Crystal, Symmetry, Functional, Computed least direct gap by G0W0 with spin-orbit coupling [eV], Computed excess of the least direct gap over the band gap by G0W0 with spin-orbit coupling [eV]
orthorhombic TeO2, Pnma, G0W0@r2SCAN (with r2SCAN's spin-orbit coupling added), 4.47, 0.06
monoclinic TaTlCl6, C2/c, G0W0@r2SCAN (with r2SCAN's spin-orbit coupling added), 4.65, 0.00
orthorhombic Cs2TeSe4, Cmcm, G0W0@r2SCAN (with r2SCAN's spin-orbit coupling added), 2.03, 0.05
rhombohedral CsBrCl2, R-3m, G0W0@r2SCAN (with r2SCAN's spin-orbit coupling added), 5.39, 0.26
Sr(IO3)2, Fdd2, G0W0@r2SCAN (with r2SCAN's spin-orbit coupling added), 6.42, 0.09
CaZn2N2, P-3m1, G0W0@r2SCAN (with r2SCAN's spin-orbit coupling added), 1.91, 0.00
hexagonal BaLiSb, P6_3/mmc, G0W0@r2SCAN (with r2SCAN's spin-orbit coupling added), 1.65, 0.20
CaWO4, I41/a, G0W0@r2SCAN (with r2SCAN's spin-orbit coupling added), 6.46, 0.00
orthorhombic BiCs2H, Cmcm, G0W0@r2SCAN (with r2SCAN's spin-orbit coupling added), 1.86, 0.28
orthorhombic PTeO4F, Ima2, G0W0@r2SCAN (with r2SCAN's spin-orbit coupling added), 6.35, 0.03
monoclinic MoO2Br2, Cc, G0W0@r2SCAN (with r2SCAN's spin-orbit coupling added), 2.72, 0.02
SiS2-type BeI2, -, G0W0@r2SCAN (with r2SCAN's spin-orbit coupling added), 5.83, 0.12
rhombohedral Ba2NH, R-3m, G0W0@r2SCAN (with r2SCAN's spin-orbit coupling added), 2.31, 0.04
orthorhombic VLi3S4, Pmn2_1, G0W0@r2SCAN, 3.31, 0.15
trigonal GeSiHI, P3m1, G0W0@r2SCAN (with r2SCAN's spin-orbit coupling added), 1.89, 0.00
orthorhombic Hg2AuKH2, Immm, G0W0@r2SCAN (with r2SCAN's spin-orbit coupling added), 1.87, 0.61
Rb4Ta3SbO12, R-3m, G0W0@r2SCAN (with r2SCAN's spin-orbit coupling added), 5.41, 0.23
Tl3PO4, P63, G0W0@r2SCAN (with r2SCAN's spin-orbit coupling added), 4.45, 0.20
KBiP2Se6, P21, G0W0@r2SCAN (with r2SCAN's spin-orbit coupling added), 2.22, 0.06
Rb2SiTe3, C2/m, G0W0@r2SCAN (with r2SCAN's spin-orbit coupling added), 2.45, 0.11
orthorhombic AuRbTe, Cmcm, G0W0@r2SCAN (with r2SCAN's spin-orbit coupling added), 3.39, 0.33
LiSCN, Pnma, G0W0@r2SCAN, 6.56, 0.40
c-BN, -, "G0W0@r2SCAN (without spin-orbit coupling, for such light atoms)", 11.57, 4.97
rock salt TlI, -, G0W0@r2SCAN (with r2SCAN's spin-orbit coupling added), 2.86, 0.00